Simulation summary

compound	space group	case	method	volume [Å³ per atom]
tetragonal Zr3Te2	I4/mmm, tetragonal	-	r²SCAN+D3(BJ)	25
tetragonal B3N2P	I-4m2, tetragonal	-1.5% biaxial strain in the (110) plane	GAM	8